Calculated properties

1. 4H-silicon carbide, C_{i}–H_{i} complex, 4H polytype, charge 0, spin 1/2, about Cs symmetry, nucleus: C with 4 Si at 1.85 to 1.91 Å, 2.75 Å from the atom with the most spin, mean of 2 alike: PBEsol on HSE06 geometries isotropic ¹³C hyperfine coupling a 30.2 MHz, axial ¹³C hyperfine coupling b (A∥ = a + 2b) 3.02 MHz, net spin on the atom (in its Voronoi cell) 0.032 electrons
2. C (Fd-3m), F on C's site, charge -2, spin 1/2, about Cs symmetry, nucleus: C with 4 C at 1.46 to 1.55 Å, 1.46 Å from the atom with the most spin: r²SCAN on HSE06 geometries (remark: in a test radical the isotropic part was over 25% off the all-electron value) isotropic ¹³C hyperfine coupling a -25.5 MHz, axial ¹³C hyperfine coupling b (A∥ = a + 2b) 1.12 MHz